DFT results

| crystal | space group | case | theory | remark | energy of formation [eV] |
|---|---|---|---|---|---|
| ZrWAlC | P-6m2 | neutral N interstitial, 32-atom cell, from the pure elements | GGA-PBEsol | - | -1.10 |
| CSi9 | No. 119 | neutral lithium interstitial defect (Li(i)), 50-atom supercell, C-rich conditions | r²SCAN | doubtful: it includes the strain energy of another functional's geometry | 0.04 |
| ordered Al0.5Ga0.5P | No. 115 | neutral gallium-site vacancy (V(Ga)) (site 2 of 2), 24-atom cell, chemical potentials of the pure elements | revPBE+D3 | doubtful: it includes the strain energy of another functional's geometry | 4.59 |
| Ni4AuCuSn2 | No. 166 | neutral gold-site vacancy (V(Au)), 32-atom cell, chemical potentials of the pure elements | GGA-PBE | doubtful: it includes the strain energy of another functional's geometry | 0.62 |
| ordered Sr0.5Ca0.5S0.5Te0.5 | No. 160 | neutral sulfur-site vacancy (V(S)), 28-atom cell, chemical potentials of the pure elements | r2SCAN+D4 | doubtful: it includes the strain energy of another functional's geometry | 5.43 |
| SrAl2Si2 | No. 164 | neutral silicon-site vacancy (V(Si)), 30-atom cell, chemical potentials of the pure elements | GGA-PBEsol | - | 1.75 |
| ordered Na0.5Li1.5S | No. 227 | neutral native sulfur interstitial (S(i)), 24-atom cell, chemical potentials of the pure elements | SevenNet-0 (machine-learned potential) | - | 1.72 |
| Ba3CaRu2O9 | No. 164 | neutral barium-site vacancy (V(Ba)) (site 2 of 2), 30-atom cell, chemical potentials of the pure elements | MACE-MPA-0 (machine-learned potential) | - | 6.74 |
| ordered Ga0.75Al0.25As | No. 38 | neutral arsenic-on-aluminum antisite defect (As(Al)), 32-atom cell, chemical potentials of the pure elements | GGA-PBEsol | - | 2.30 |
| ordered Sr0.5Ca0.5RuO3 | No. 38 | neutral oxygen-site vacancy (V(O)) (site 4 of 4), 30-atom cell, chemical potentials of the pure elements | GGA-PBEsol | - | 3.64 |
| WSe2 | - | neutral selenium-on-tungsten antisite defect (Se(W)) in a sheet, 36-atom supercell, W-rich conditions | PET-OMat-S (machine-learned potential) | - | 5.05 |
| MoSiC2 | No. 156 | neutral silicon-site vacancy (V(Si)) (site 1 of 2), 32-atom cell, chemical potentials of the pure elements | r²SCAN | - | 6.01 |
| CoNiSi2 | No. 31 | neutral silicon-on-cobalt antisite defect (Si(Co)), (100) biaxial strain ε = -1.5% (indexed on the ordered crystal's axes), 32 atoms per cell, elemental reference states | MACE-MPA-0 (machine-learned potential) | - | 1.92 |
| ordered W0.5Mo0.5Ge0.25Si1.75 | No. 6 | neutral germanium-on-molybdenum antisite defect (Ge(Mo)) (site 2 of 2), 24-atom cell, chemical potentials of the pure elements | GGA-PBE | doubtful: it includes the strain energy of another functional's geometry | 5.77 |
| CsCl-type TiRu | - | neutral nitrogen interstitial defect (N(i)), 32-atom supercell, Ti-rich conditions | GGA-PBE | - | 0.06 |
| K2Ga3 | No. 139 | neutral gallium-site vacancy (V(Ga)) (5-fold site), 30-atom supercell, K-rich conditions | PET-OMAD-S (machine-learned potential) | - | 0.67 |
| CoSbS | P213 | neutral S vacancy, 24-atom cell, from the pure elements | PET-OMat-S (machine-learned potential) | - | 2.74 |
| ScZnInO4 | No. 160 | neutral zinc-on-indium antisite defect (Zn(In)), 28-atom cell, chemical potentials of the pure elements | DFT-LDA | - | 2.85 |
| NaCl-type RbI | - | neutral rubidium-site vacancy (V(Rb)), 32-atom supercell, I-rich conditions | PBE+D3(BJ) | doubtful: it includes the strain energy of another functional's geometry | 0.78 |
| ordered Zn0.5Cd0.5Se0.75Te0.25 | No. 156 | neutral cadmium-site vacancy (V(Cd)) (next to 4 Se), 32-atom cell, chemical potentials of the pure elements | GGA-PBEsol | - | 2.86 |
| ZnO | No. 160 | neutral lithium interstitial defect (Li(i)), biaxially strained by +1% in the (111) plane, supercell of 32 atoms, oxygen-rich | GGA-PBE | - | -0.55 |
| ordered Hf0.25Zr0.5Ti0.25O2 | No. 8 | neutral oxygen-site vacancy (V(O)) (site 7 of 8), 36-atom cell, chemical potentials of the pure elements | revTPSS | doubtful: it includes the strain energy of another functional's geometry | 5.94 |
| YSc5N6 | No. 164 | neutral lithium interstitial defect (Li(i)), 36-atom cell, chemical potentials of the pure elements | PET-OMAD-S (machine-learned potential) | - | 2.16 |
| ordered Sc0.75Al0.25N | No. 139 | neutral native nitrogen interstitial (N(i)), 32-atom cell, chemical potentials of the pure elements | r²SCAN | doubtful: a missing or small moment may come from starting with too little spin, or none | 2.91 |